Calculated properties

r²SCAN run on Co-Ag-Cu compound CoAg3Cu2 [P3m1], (11-20) facet, film thickness 5.4 Å finished: net moment = 0.32 μB/atom
r2SCANh run on PdGeSe3 [C2/m] finished: onset of strong absorption (10 per μm) = 2.308 eV, reflectance at 589 nm = 33.90 %, refractive index at 589 nm = 3.779, extinction coefficient at 589 nm = 0.172, refractive index at 193 nm = 2.180, extinction coefficient at 193 nm = 1.725
r2SCAN+rVV10 run on Co-Pt-Ni compound Co3PtNi3 [P63/m] finished: net moment = 1.19 μB/atom
HSE03 run on Mg-Ga-Al compound Mg2Ga2Al3 [C2/m] finished: density of states within about 0.4 eV of the Fermi level = 0.272 states/eV per atom
optB88-vdW run on Mg-Rh-Pd-Ga compound MgRhPdGa [F-43m] finished: density of states within about 0.4 eV of the Fermi level = 0.384 states/eV per atom
r2SCAN+SOC run on As1 Ga2 P1 [P21/m] finished: theoretical band gap = 0.66 eV; vs observed: GaP0.5As0.5 (alloy, F-43m): band gap 2.05 eV
GGA-PBEsol run on In1 N1 O1 Zn1 [Pmc21] finished: energy of formation = -0.72 eV/atom
MACE-MPA-0 (machine-learned potential) run on MgRuCo2C (magnesium ruthenium cobalt carbide) [P4/mmm], neutral Mg_Co, 30-atom supercell, elemental reference states finished: defect formation energy = 0.29 eV
MS-PBEl run on Cl1 O4 P1 U1 [Cmcm] (remark: doubtful) finished: density of states within about 0.4 eV of the Fermi level = 0.462 states/eV per atom, spin polarisation near the Fermi level = 99.93 %
WC run on Ta4V2C3 (tantalum vanadium carbide) [P3m1], neutral O_i, 36-atom supercell, elemental reference states (remark: doubtful: it includes the strain energy of another functional's geometry) finished: defect formation energy = -2.71 eV
HSE06+D3 run on MgAu2F8 (magnesium gold fluoride) [C2/m] finished: lattice constant a = 8.938 Å, lattice constant b = 6.474 Å, lattice constant c = 5.465 Å, density = 6.104 g/cm³, mean distance to the nearest neighbour = 1.928 Å, β of the conventional cell = 101.1 °
r2SCAN+rVV10 run on Ga2MnWO8 (gallium manganese tungsten oxide) [Cmmm], (0 1 0) facet, film thickness 10.0 Å finished: electron affinity = 6.37 eV
r²SCAN run on Au-Ag-In compound Au6AgIn3 [P21/m] finished: density of states within about 0.4 eV of the Fermi level = 0.285 states/eV per atom
r²SCAN run on P1 S1 Sb2 Sc4 [P2/m] finished: density of states within about 0.4 eV of the Fermi level = 0.338 states/eV per atom
rev-vdW-DF2 run on scheelite-type CaMoO4(0 0 1) slab, film thickness 5.7 Å (remark: doubtful: it includes the strain energy of another functional's geometry) finished: surface energy = 0.58 J/m2
HSE run on Co5Ga4Ge (cobalt gallium germanide) [P4/mmm] finished: net moment = 0.42 μB/atom
r²SCAN run on Se5 Te1 Y5(0 1 0) slab [C2/m], film thickness 8.6 Å finished: work function = 2.85 eV
r²SCAN run on ScO2 [C2/m], Lu substituting for Sc, 1 in 8 finished: lattice constant a = 6.589 Å, lattice constant b = 3.396 Å, lattice constant c = 5.787 Å, mean distance from the doped site to its 7 nearest neighbours = 2.239 Å, change in volume per atom = 1.867 %
r²SCAN run on CeIr2Ge2 (cerium iridium germanide) [P4/nmm], (1 0 0) facet, film thickness 8.4 Å (remark: doubtful: it includes the strain energy of another functional's geometry) finished: surface energy = 1.54 J/m2
AM05 run on Ge1 O6 Pb2 Si1 [Fm-3m] (remark: doubtful) finished: static permittivity = 86.6
GGA-PBEsol run on TaW4Mo4 [I4/mmm], (100) surface, 9.5 Å film (remark: doubtful) finished: density of states within about 0.2 eV of the Fermi level = 0.871 states/eV per atom
mTASK run on Ba2Ir3O9 [I23], Co substituting for Ir, 1 in 6 finished: density of states within about 0.4 eV of the Fermi level = 0.311 states/eV per atom, spin polarisation near the Fermi level = -21.92 %, net spin moment of the cell = 1.995 μB, largest spin moment on one atom = 1.034 μB
r2SCAN+SOC run on Pt-Ag-Zn compound Pt12AgZn3 [P4/mmm], neutral Ag_Zn (site 1 of 2), 32-atom supercell, elemental reference states (remark: doubtful: it includes the strain energy of another functional's geometry) finished: defect formation energy = 1.56 eV
HSE run on TiNb2Sb (titanium niobium antimonide) [P42/mmc] finished: density of states within about 0.4 eV of the Fermi level = 0.794 states/eV per atom
r2SCAN+D4 run on Al2 Hg1 Po4 [I-4], Br_Po, 1 out of 20 (remark: doubtful: it includes the strain energy of another functional's geometry) finished: substitution energy = -0.56 eV
r²SCAN run on PbS2 [Pnnm], (001) surface, 10.9 Å film finished: surface energy = 0.31 J/m2
GGA-PBEsol run on Sc2Cu2In [P4/mbm] finished: volume = 17.4 Å³/atom
HSE run on Hf1 N2 O1 Zr1 [I4mm] finished: density = 5.968 g/cm³, mean distance to the nearest neighbour = 2.025 Å, mean distance from Hf to its 5 nearest neighbours = 2.102 Å, mean distance from Zr to its 5 nearest neighbours = 2.112 Å
HSE03 run on Br2 O1 Rb4(1 0 0) slab [I4/mmm], film thickness 13.5 Å finished: theoretical smallest direct gap = 1.363 eV
MACE-MPA-0 (machine-learned potential) run on Ni-Pd-In-Sn compound NiPd5InSn [Amm2] finished: volume = 16.0 Å³/atom
GGA-PBEsol run on Mg4Zr4ZnCd [Cmmm] finished: volume = 20.7 Å³/atom
rMS-RPBEl run on C2 O1 Ti6(0 0 1) slab [P42/mnm], film thickness 4.6 Å finished: work function = 3.31 eV